- NiPdMn$_{2}$ in P4/mmm: GGA-PBEsol cell volume per atom 13.1 A^3/atom
- (010) CrVH surface in Cm, d$_{slab}$ = 5.8 Å: GGA-PBE (remark: doubtful) DOS near E$_{F}$ (about ±0.2 eV) 0.643 states/eV per atom
- Zn$_{5}$CdS$_{6}$ in P3m1, copper incorporated on the zinc sublattice (CuZn) (site 3 of 5), 1 in every 15 substituted: GGA-PBE cell parameter a 3.890 Å, c 19.23 Å, mean distance between the dopant and its 4 nearest neighbours 2.326 Å, relative change in mean atomic volume -0.697 %
- (010) HfSiO$_{4}$ surface in Cmmm, d$_{slab}$ = 9.8 Å: GGA-PBE mean NN distance 1.870 Å, slab thickness d between the centres of the outermost atoms 8.965 Å, minimum interatomic distance 1.736 Å
- Y2Si2O7, (110) film, about 11 Å thick: LAK ionization potential (IP) 6.67 eV
- ordered Sn$_{0.5}$Ge$_{0.25}$Si$_{0.25}$, (010) slab, ≈8-Å-thick layer with the outermost Ge substituted by As, indices in the ordered crystal's lattice basis: GGA-PBEsol mean NN distance 2.590 Å, distance between the outermost atomic planes 5.996 Å, shortest interatomic distance between a substituted site and the remainder of the film 2.396 Å
- ordered Cd$_{0.5}$Zn$_{0.5}$Se in R3m: r²SCAN cell parameter a 4.159 Å, c 20.60 Å, calculated density 5.418 g/cm3, mean NN distance 2.504 Å, minimum interatomic distance 2.444 Å
- Mg2BiSb3O12 in Cmm2, neutral O vacancy (site 2 of 6), 36-atom cell: PBEsol+D3(BJ) (remark: doubtful) calculated largest spacing between adjacent energy levels near the Fermi level 0.317 eV
- Ta2Nb4HgSn in Pm: SevenNet-l3i5 (machine-learned potential) formation energy from the elements 0.00 eV atom⁻¹
- (110) cubic GaP surface, d$_{slab}$ = 9.6 Å: r²SCAN ionization potential (IP) 5.56 eV [experiment: ionisation energy 5.98 eV (single crystal, (110) face, 1x1 surface)]
- Ga2SeS in R3m, sheet, 3 layers: revPBE+D3(BJ)+SOC (remark: doubtful) electron affinity (EA) 3.56 eV
- Cs2NaYF6 in Fm-3m, S substituting for F, 8.33% S: revPBE total spin magnetic moment of the cell 1 Bohr magnetons, largest local magnetic moment (spin contribution) 0.900 Bohr magnetons
- Hf$_{2}$SrBaO$_{6}$ in Cmcm: r²SCAN formation energy from the elements -3.74 eV atom⁻¹
- (101) Ni$_{2}$B surface in I4/mcm, d$_{slab}$ = 8.0 Å: PET-OMat-S (machine-learned potential) γ$_{surf}$ 2.27 J/m2
- MoNb$_{2}$TiN$_{4}$ in P-6m2: r²SCAN calculated band-gap energy 0.00 eV
- (11-20) AlGa$_{2}$Sb$_{3}$ surface in P3m1, d$_{slab}$ = 6.6 Å: LDA (remark: doubtful: it includes the strain energy of another functional's geometry) γ$_{surf}$ 0.71 J/m2